LiMgSc8Cu2Zn4 (P2/m)
functional: PET-OMat-S (machine-learned potential)
remark: without LO-TO splitting
highest optical phonon frequency at Γ: 353 cm-1

triclinic NiO7S2 (P-1)
functional: PET-OMat-S (machine-learned potential)
remark: without LO-TO splitting
highest optical phonon frequency at Γ: 1284 cm-1

C20H10N2 (P-1), at 2 GPa
functional: rVV10
remark: without LO-TO splitting
highest optical phonon frequency at Γ: 3163 cm-1

rhombohedral KMg4Sb3 (R-3m)
functional: MACE-MPA-0 (machine-learned potential)
remark: without LO-TO splitting
highest optical phonon frequency at Γ: 275 cm-1

tetragonal Al4As3GaN2 (I-4m2)
functional: PBEsol
remark: without LO-TO splitting
highest optical phonon frequency at Γ: 530 cm-1

IrPtRh4Ni2Al8 (Imm2)
functional: PET-OMat-S (machine-learned potential)
remark: without LO-TO splitting
highest optical phonon frequency at Γ: 397 cm-1

trigonal AuPd5Sn6 (P-3m1)
functional: PET-OMat-S (machine-learned potential)
remark: without LO-TO splitting
highest optical phonon frequency at Γ: 196 cm-1

trigonal Cu4Pd3Sn3 (P3m1)
functional: MACE-MPA-0 (machine-learned potential)
remark: without LO-TO splitting
highest optical phonon frequency at Γ: 228 cm-1

cubic AlHfPdPt (F-43m)
functional: HSE06
remark: without LO-TO splitting
highest optical phonon frequency at Γ: 232 cm-1

monoclinic Ag8TaZr (C2/m)
functional: EAM (force field)
remark: without LO-TO splitting
highest optical phonon frequency at Γ: 199 cm-1

trigonal InLa2Pd6 (P-3m1)
functional: SevenNet-0 (machine-learned potential)
remark: without LO-TO splitting
highest optical phonon frequency at Γ: 184 cm-1

cubic GeNSc3 (Pm-3m)
functional: N12
remark: without LO-TO splitting
highest optical phonon frequency at Γ: 550 cm-1